Calculated properties

Bi on CdZnTe2(001) | DFT (r2SCAN) | interface energy 0.510 J/m²
Ir on top of BAs(001) | DFT (r2SCAN) | interface energy 1.33 J/m²
Lu on top of InAs(110) | DFT (r2SCAN) | interface energy -3.87 J/m²
PtGe on top of Ge(111) | DFT (r2SCAN) | interface energy 0.686 J/m²
RhSi on CdTe(001) | DFT (r2SCAN) | interface energy 1.16 J/m²
NiSi2 on ZnS(110) | DFT (r2SCAN) | interface energy 1.16 J/m²
PtGa2 on top of AlGaAs2(001) | DFT (r2SCAN) | interface energy 0.937 J/m²
Eu on top of In2AsP(110) | DFT (r2SCAN) | interface energy -3.33 J/m²
In on InGaAs2(110) | DFT (r2SCAN) | interface energy 0.346 J/m²
Gd3Si5 on top of CdS(0001) | DFT (r2SCAN) | interface energy -1.25 J/m²
α-FeSi2 on top of SiGe(110) | DFT (r2SCAN) | interface energy 1.70 J/m²
Sb on top of CdSe(0001) | DFT (r2SCAN) | interface energy 0.378 J/m²